formula; space group; case; method; remark; surface formation energy [J m⁻²]
Zn2SeTe; P3m1; (11-20) surface, 8.3 Å film; PBEsol; -; 0.3
CaMg2Bi2; P-3m1, trigonal; (0001) face, 7.6-Å-thick slab; r2SCAN; doubtful: it includes the strain energy of another functional's geometry; 0.5